In experiments on MnSi (phase not stated), the saturation moment per atom is 0.2 μB (helimagnet, moments aligned by field). r²SCAN gives MnSi (Cmcm) a net spin moment of 0.00 μB per atom.
r2SCAN+U gives Ni2WO5 (Cc) a ρ of 7.30 g/cm³ and an E_hull (compound itself excluded from the hull) of 90 meV atom⁻¹.
Experimentally, LiAlH4 (P21/c) has a density of 0.92 g/cm³ and a cohesive energy of 1472.7 kJ/mol, or 2.5439 eV per atom (298 K). r²SCAN gives LiAlH4 (Pbcn) a ρ of 1.25 g/cm³, an E_hull (compound itself excluded from the hull) of 8 meV atom⁻¹ and a cohesive energy of 2.64 eV atom⁻¹.
r²SCAN gives VMnB (Cmcm) a largest local moment of 3.10 μB, a μ_0M of 0.00 T, a magnitude of the spin polarisation P at the Fermi energy of 0.00 % and an energetic preference for ferromagnetism over the lowest-lying alternative ordering of -76 meV per magnetic atom.
r²SCAN predicts that ScIn3O3 (Cm) has a ρ of 5.74 g/cm³, an E_hull (compound itself excluded from the hull) of 125 meV atom⁻¹, a cohesive energy of 4.74 eV atom⁻¹ and a DOS at E_F of 0.02 per eV per atom.
r2SCAN+U predicts that LuNiO2 (I41/amd) has a largest local moment of 0.97 μB, a μ_0M of 0.00 T and an energetic preference for ferromagnetism over the lowest-lying alternative ordering of -5 meV per magnetic atom.
r2SCAN+rVV10 gives HgNb2O6 (Pbcn) a ρ of 7.04 g/cm³, an E_hull (compound itself excluded from the hull) of 6 meV atom⁻¹ and a cohesive energy of 5.87 eV atom⁻¹.
r2SCAN+rVV10 predicts that Hg4Te3S (P-43m) has a cell volume per atom of 32.3 Å3/atom.
r²SCAN predicts that Li4MoO4 (Cmcm) has a largest local moment of 0.91 μB, a μ_0M of 0.00 T and an energetic preference for ferromagnetism over the lowest-lying alternative ordering of -20 meV per magnetic atom.
r²SCAN gives LaYTiO5 (Pnma) a net spin moment of 0.00 μB per atom.
r²SCAN gives a (100)-oriented surface of Th5Co2Pd13 (C2/m) (no spin) a specific surface energy of 1.54 J/m2.
HSE06 gives Ag3F8 (P21/c) a computed band gap of 1.51 eV.
r2SCAN+rVV10 gives GaSn2Sb (P-421m) a formation energy from the elements of -0.07 eV atom⁻¹.
r2SCAN+rVV10 predicts that TiCoZnSb2 (R3m) has a cell volume per atom of 19.1 Å3/atom.
HSE06 predicts that Mg2VO3 (Fddd) has a cell volume per atom of 9.5 Å3/atom.
r²SCAN gives Ni4Pd5Au3 (P4/mmm) an incompressibility of 182 GPa.
r2SCAN+rVV10 predicts that AgAu2BiO (P1) has a formation energy from the elements of -0.44 eV atom⁻¹.
r²SCAN predicts that Sc3AlCrN5 (R3m) has a cell volume per atom of 10.2 Å3/atom.
r²SCAN predicts that Yb2MoN4 (P21/c) has a formation energy from the elements of -1.10 eV atom⁻¹.
r²SCAN gives Ca2Mg7Tc(CN2)10 (P-3m1) a formation energy from the elements of -0.66 eV atom⁻¹.
r²SCAN gives Na2NiH6 (Fm-3m) a H2 release energy of 0.41 eV per molecule and a first-step weight loss due to H2 release of 0.91 %.
r²SCAN predicts that CaYPt2 (Cmcm) has a cell volume per atom of 22.6 Å3/atom.
r2SCANh predicts that orthorhombic Li2NiO2 has a computed band gap of 2.75 eV.
r²SCAN gives Nd2PdPb (I4/mcm) (remark: 4f moments left out) a largest local moment of 0.10 μB, a μ_0M of 0.08 T and a magnitude of the spin polarisation P at the Fermi energy of 2 %.
r²SCAN gives B28C3 (P1) a cell volume per atom of 7.2 Å3/atom.
r²SCAN gives Sc3HfH8 (I4/mmm) a modulus of rigidity (G) of 72 GPa and a modulus of elasticity in tension of 178 GPa.
r²SCAN predicts that MgFe3AlZrO9 (P3c1) has a cell volume per atom of 10.6 Å3/atom.
PBEsol predicts that Mn8AsSe7 (P-6m2) has a largest local moment of 3.58 μB, a μ_0M of 0.00 T, a magnitude of the spin polarisation P at the Fermi energy of 0.00 % and an energetic preference for ferromagnetism over the lowest-lying alternative ordering of -147 meV per magnetic atom.
r²SCAN predicts that RuIr3 (Pm-3m) has a formation energy from the elements of -0.04 eV atom⁻¹.
HSE06 gives GdY3RuI5 (Aem2) a computed direct gap E_g^dir of 0.61 eV.
r²SCAN predicts that the (21-30) surface of MnFe6 (P-6m2) has a specific surface energy of 2.14 J/m2.
r²SCAN predicts that the (112) surface of Pd8AuAl2 (C2/m) has an E_vac − E_F of 4.93 eV.